[PET-MAD-S 1.6 (machine-learned potential)] Hf₂ZnC in R-3m: incompressibility = 119 GPa
[DFT-r2SCAN] HfTi₄C₂N₃ in C2/m, neutral antisite nitrogen on the carbon sublattice, 30-atom cell, from the pure elements: defect formation enthalpy ΔHf = -1.58 eV